tetragonal rutile SnO₂, under biaxial strain of +2% in the (001) plane, other dimensions fixed by PBE -> strain energy 9.479 meV/atom, mean biaxial stress (tension positive) 6.088 GPa
AlGa₂As₃ in P4̄m2, No. 115, under biaxial strain of +4.5% in the (110) plane, other dimensions fixed by PET-MAD-S 1.6 (machine-learned potential) -> strain energy 39.88 meV/atom, mean biaxial stress (tension positive) 5.696 GPa
Hf3ZrS6Se2 in Pm, +4.5% biaxial strain in the (001) plane, other dimensions held by PET-MAD-S 1.6+D3(BJ) (machine-learned potential) -> strain energy 42.45 meV/atom, mean biaxial stress (tension positive) 6.032 GPa
NiCoFe₂ in P2/m, No. 10, under uniaxial strain of +2% in the [010] direction by EAM (force field) -> strain energy 1.960 meV/atom, σ_uniaxial (tensile > 0) 2.836 GPa
ordered Hg₀.₂Zn₀.₈Se₀.₈Te₀.₂ in Imm2, No. 44, +2.4% isotropic strain within the (001) plane by Stillinger-Weber (force field) -> strain energy 8.640 meV/atom, mean biaxial stress (tension positive) 2.221 GPa
Rb2Pd3Se4 in Fddd, +0.75% biaxial strain in the (001) plane by MACE-MPA-0+D3(BJ) (machine-learned potential) -> strain energy 0.495 meV/atom, mean biaxial stress (tension positive) 0.399 GPa
ilmenite-type ZnSnO3 in R-3, -0.5% biaxial strain in the (10-10) plane by rigid-ion Morse (force field) -> strain energy 0.474 meV/atom, mean biaxial stress (tension positive) -1.337 GPa
Zn5Se3Te2 in Imm2, -1% uniaxial strain along [001] by SevenNet-0 (machine-learned potential) -> strain energy 0.231 meV/atom, σ_uniaxial (tensile > 0) -0.282 GPa
ordered W₀.₂₅Mo₀.₇₅Te₂ in Pmm2, No. 25, under uniaxial strain of +1% in the [001] direction by rev-vdW-DF2 -> strain energy 0.879 meV/atom, σ_uniaxial (tensile > 0) 1.127 GPa
Ru₆LaLuSi₄ in P6/mmm, No. 191, -2% isotropic strain within the (0001) plane by r²SCAN (remark: doubtful) -> strain energy 12.52 meV/atom
rutile GeO₂ in P4₂/mnm, No. 136, +1.5% isotropic strain within the (001) plane by r²SCAN -> strain energy 4.657 meV/atom, mean biaxial stress (tension positive) 5.694 GPa
CrNiSe2 in P-3m1, +1.6% uniaxial strain along [1-100] by PET-OMat-S (machine-learned potential) -> strain energy 1.047 meV/atom, σ_uniaxial (tensile > 0) 1.245 GPa